According to r2SCAN, the (31-3) surface of eta2-CuAl (C2/m) has a γ_surf of 1.41 J/m2.
According to r2SCAN, a (100)-oriented MgZnAlO5B surface (Pmc2_1) (remark: may be polar) has a γ_surf of 1.84 J/m2.
According to r2SCAN, Sn4Pt3Ir (P-3m1) has a density of 12.95 g cm⁻³, an E_compound − E_competing phases of -1 meV per atom, a cohesion energy of 5.18 eV per atom and a N(EF) of 0.36 per eV per atom.
According to r2SCAN, Dy3Sc2Ga3O12 (P1) (remark: 4f moments left out) has a net magnetic moment μ of 0.00 μB/atom.
At the r2SCAN level, ZrTaBe2Si2 (P-3m1) shows a formation energy per atom of -0.54 eV per atom.
According to r²SCAN+rVV10, CuBa10B5N12 (C2/m) has a cell volume per atom of 19.5 Å^3/atom.
According to r2SCAN, Pd4Pt3In (C2/m) has a cell volume per atom of 15.6 Å^3/atom.
At the HSE06 level, Ba3PtZrSe2S4 (Cc) shows a calculated band-gap energy of 2.36 eV.
According to r²SCAN+rVV10, BiCu2Na4Rb6Sb3 (R-3m) has a calculated band-gap energy of 1.14 eV.
At the the study of doping limits (r²SCAN+rVV10, against HSE06's band edges) level, TlSbO3 (P-31c) shows an E_pin(p-type) − E_VBM of 0.30 eV and an n-type doping limit below the CBM of 0.27 eV.
According to r²SCAN+rVV10, BiIn3Se (P2_1/m) has an equilibrium crystal shape (ECS) elongation of 1.07, an ECS flatness of 1.16, an area fraction of the dominant facet family in the Wulff shape of 21 %, a Wulff-shape surface energy Σγ_hkl A_hkl/ΣA_hkl of 0.42 J/m2, a formation energy of a 5 nm nanoparticle of -0.116 eV per atom and a Wulff shape sphericity Ψ of 0.93.
At the r²SCAN+rVV10 level, Al2GeSiS6 (Cc) shows a net magnetic moment μ of 0.00 μB/atom.
At the r2SCAN level, Zr8N7 (C2/m) shows a formation energy per atom of -1.84 eV per atom.
At the PBEsol level, UHf3C4 (P4/nmm) shows a cell volume per atom of 12.8 Å^3/atom.
At the r2SCAN level, Cu4SrBaTe4 (P2_1/m) shows a cell volume per atom of 25.2 Å^3/atom.
According to HSE06, La4Al2O9 (P21/c) has a calculated band-gap energy of 5.75 eV.
According to r2SCAN, a (12-32)-oriented Al3MnTa2 surface (R-3m) has a workfunction of 4.21 eV.
At the r²SCAN+rVV10 level, Al7Sb5Te3 (R3m) shows a formation energy per atom of -0.32 eV per atom.
According to PBEsol, cubic Heusler GaMnNi2 has a net magnetic moment μ of 0.99 μB/atom. Experimentally, it has a saturation moment per atom of 1 μB (bulk samples).
According to r2SCAN, the (10-2) surface of Pt2SiP6 (P21/c) (remark: may be polar) has a γ_surf of 1.22 J/m2.
At the G0W0@r²SCAN level, MoTiZrO7 (P2_1/c) shows a calculated G₀W₀ quasiparticle band gap of 4.28 eV.
According to r2SCAN, a (001)-oriented Pd2Os2TiHf2 surface (I4/mmm) (remark: on (001), next to Pd) has a DFT-r2SCAN reaction barrier for H2O dissociation starting from the free molecule and clean surface of 0.58 eV, a dissociation barrier of adsorbed H2O (r2SCAN) of 1.00 eV and a DFT-r2SCAN transition-state energy for bond cleavage in H2O of 0.58 eV.
According to r2SCAN, NbNF (Imma) has a G of 57 GPa and a Young's modulus of 146 GPa.
At the HSE06 (on a learned potential's structures, which DFT didn't relax again where its forces were small, with any size correction from that potential's own relaxations, and in HSE06's lattice) level, AlInBa2O5 (I4/mmm) (ion: O, by: vacancy, directions: 1) shows a HSE06 migration energy for vacancy-mediated O diffusion along the most favorable pathway of 2.23 eV.